Computed values

host Ga-O bond close to the interface of an amorphous HfO2 film on amorphous InGa3Zn2O8 (2.2 Å into the amorphous InGa3Zn2O8 from interface 1, total charge 0, reaction: Ga-O + H2 → Ga-H + H-O) was studied in hybrid DFT (HSE06) (remark: one path at one site in one model; the bonds that change differ from those named; not checked against measurements), where its energy of the initial state relative to the neutral site alone and H2 in the gas equals 0.43 eV, its energy of the transition state relative to the neutral site alone and H2 in the gas equals 1.75 eV and its energy of the final state relative to the neutral site alone and H2 in the gas equals 0.25 eV.

Within DFT (r2SCAN), a-SiO2/a-InGaZnO4 interface with a nearby oxygen vacancy (0.1 Å into the amorphous SiO2 from interface 2, total charge 0, reaction: the O vacancy + H2 → 2 H on its cations) (remark: one path at one site in one model; not checked against measurements) is found to have an energy of the initial state relative to the neutral site alone and H2 in the gas of 0.45 eV, an energy of the transition state relative to the neutral site alone and H2 in the gas of 1.80 eV and an energy of the final state relative to the neutral site alone and H2 in the gas of -0.45 eV.

Within HISS, a-Al2O3/a-InGa3Zn2O8 interface with a nearby oxygen vacancy (0.3 Å into the amorphous InGa3Zn2O8 from interface 1, total charge 0, reaction: the O vacancy + H2 → 2 H on its cations) (remark: one path at one site in one model; not checked against measurements) is found to have an energy of the initial state relative to the neutral site alone and H2 in the gas of 0.41 eV and an energy of the transition state relative to the neutral site alone and H2 in the gas of 1.95 eV.

a regular Si-O bond near the interface of nitrided SiO2 on 4H-SiC(11-20) (0.7 Å into the amorphous SiO2 from interface 1, total charge 0, reaction: Si-O + H2 → Si-H + H-O) was studied in hybrid DFT (HSE06) (remark: one path at one site in one model; not checked against measurements), where its energy of the initial state relative to the neutral site alone and H2 in the gas equals 0.30 eV, its energy of the transition state relative to the neutral site alone and H2 in the gas equals 2.71 eV and its energy of the final state relative to the neutral site alone and H2 in the gas equals 2.11 eV.

host Hf-O bond close to the interface of an amorphous HfO2 film on amorphous In3GaZn2O8 (1.7 Å into the amorphous HfO2 from interface 2, total charge 0, reaction: Hf-O + H2 → Hf-H + H-O) was studied in DFT (r2SCAN) (remark: one path at one site in one model; not checked against measurements), where its energy of the initial state relative to the neutral site alone and H2 in the gas equals 0.85 eV, its energy of the transition state relative to the neutral site alone and H2 in the gas equals 1.99 eV and its energy of the final state relative to the neutral site alone and H2 in the gas equals 1.50 eV.